## yttrium hexaboride (YB6) (Pm-3m), (110) slab, 14.4 Å thick
r2SCAN results
density of states within about 0.2 eV of the Fermi level: 0.173 states/eV per atom

## Y6In2NO (Fm-3m), neutral O monovacancy (VO), 40-atom supercell, referenced to the pure elements
HSE06 results
remark: doubtful: it includes the strain energy of another functional's geometry
formation energy: 6.68 eV

## Fe3Pt4In (Pmmm)
r2SCAN results
magnetic moment: 1.32 μB/atom

## WMnRh6 (P4/mmm)
r2SCAN results
lattice constant a: 5.413 Å
lattice constant c: 3.821 Å
density: 12.70 g/cm³
mean distance to the nearest neighbour: 2.686 Å
mean distance from W to its 12 nearest neighbours: 2.693 Å